Calculated properties

With PBEsol on HSE06 geometries, we obtain for N on O's site next to a vacancy of Al in theta-Al2O3 (C2/m) (charge -1, spin 1/2, on the Al site with 4 O at a mean 1.77 Å and the O site with 3 Al at a mean 1.79 Å, about C1 symmetry, nucleus: Al with 3 O at 1.74 to 1.78 Å and 1 N at 1.89 Å, 1.89 Å from the atom with the most spin) (remark: this charge is never the stable one) a quadrupole coupling eQVzz/h of ²⁷Al of 11.0 MHz and a net spin on the atom (in its Voronoi cell) of 0.010 electrons.

Calculations on Zn_Al-Zn_Al in w-AlN (charge -1, spin 1/2, about Cs symmetry, nucleus: Al with 4 N at 1.86 to 1.90 Å, 1.86 Å from the atom with the most spin, mean of 2 alike) with r2SCAN on HSE06 geometries yield a quadrupole coupling eQVzz/h of ²⁷Al of 2.98 MHz and a net spin on the atom (in its Voronoi cell) of -0.002 electrons.

With PBEsol on HSE06 geometries, we obtain for Al_Si-Ti_Si in beta-Si3N4 (charge 0, spin 1/2, about C1 symmetry, nucleus: Al with 4 N at 1.81 to 1.90 Å, part of the defect, 1.9 Å from the atom with the most spin) a quadrupole coupling eQVzz/h of ²⁷Al of 6.03 MHz and a net spin on the atom (in its Voronoi cell) of -0.001 electrons.

Calculations on Al on Hf's site next to Al on Hf's site in monoclinic HfO2 (P21/c) (charge -1, spin 1/2, about C1 symmetry, nucleus: Al with 6 O at 1.87 to 2.03 Å, part of the defect, 1.92 Å from the atom with the most spin) with DD-PBE0 on HSE06 geometries (remark: this charge is never the stable one) yield a quadrupole coupling eQVzz/h of ²⁷Al of 3.55 MHz and a net spin on the atom (in its Voronoi cell) of -0.007 electrons.

With r2SCAN on HSE06 geometries, we obtain for Al_Zr-La_Hf in ordered Hf0.5Zr0.5O2 (Pc) (polar orthorhombic phase, Hf and Zr in alternate (001) planes, charge -1, spin 1/2, about C1 symmetry, nucleus: Al with 5 O at 1.84 to 1.99 Å, part of the defect, 1.88 Å from the atom with the most spin) (remark: this charge is never the stable one) a quadrupole coupling eQVzz/h of ²⁷Al of 3.62 MHz and a net spin on the atom (in its Voronoi cell) of -0.005 electrons.

Calculations on Al on Si's site next to B on C's site in 4H-SiC (P63mc) (4H polytype, charge +1, spin 1/2, on the hexagonal site of Si and the quasi-cubic site of C, about Cs symmetry, nucleus: Al with 3 C at 1.93 Å and 1 B at 2.38 Å, part of the defect, 2.38 Å from the atom with the most spin) with r2SCAN on HSE06 geometries (remark: this charge is never the stable one; probably depends on the cell's size; a mean over unlike nuclei or directions) yield a quadrupole coupling eQVzz/h of ²⁷Al of 25.4 MHz and a net spin on the atom (in its Voronoi cell) of 0.001 electrons.

Calculations on Al_B-C_B in h-BN (at the measured lattice, charge 0, spin 1/2, about C1 symmetry, nucleus: Al with 4 N at 1.75 to 2.09 Å, part of the defect, 2.72 Å from the atom with the most spin) with DD-PBE0 on HSE06 geometries yield a quadrupole coupling eQVzz/h of ²⁷Al of 17.7 MHz and a net spin on the atom (in its Voronoi cell) of 0.023 electrons.